Calculated properties

crystal & case & functional & remark & adsorption energy (negative if bound) [eV] \\
\hline
AlMe2Cl adsorbed on α-cristobalite SiO2(101) with 4.9 Si-CH3 per nm² & coverage 0.61 per nm², intact & rev-vdW-DF2//r²SCAN+rVV10 & not checked against measurements; counts from the monomer, though the vapour can be largely dimers & -0.27 \\